First-principles data

HfF₄(100) with one added HfF₄ unit, added Hf atom (originally bonded to 6 F) carrying 4 OCH3 (the surface has 4 F fewer), 1.52 nm² cell by r2SCAN+rVV10 -> q_Bader(Hf) 2.77 e, sum of the Bader charges of the ligands -2.47 e, Hf atom outward displacement -0.41 Å, shortest hafnium–surface bond length 2.10 Å, CN of Hf to the surface (remaining bonds, excluding ligands) 2
fluorinated m-HfO₂(1̄11) with 18.3 F/nm², top Hf atom (originally bonded to 6 F; already out on the surface, 6.3 Å from its lattice site) carrying 3 OiPr (the surface has 3 F fewer), in a rebuilt form of the surface, 1.31 nm² cell by r2SCAN+rVV10 (remark: includes a rearrangement of the surface; the surface has many rebuilt forms, and lower ones may exist; the surface is metastable, as it has a lower form) -> q_Bader(Hf) 2.70 e, sum of the Bader charges of the ligands -1.72 e, Hf atom outward displacement -1.17 Å, shortest hafnium–surface bond length 2.15 Å, CN of Hf to the surface (remaining bonds, excluding ligands) 3